Simulation summary

r2SCAN's bands with HSE06's correction to the gap (with spin-orbit coupling) predicts that TlCu3S2 (space group P-3m1) (temperature: 900, carriers: holes, doping: 19) has a theoretical band gap with spin-orbit coupling of 1.67 eV.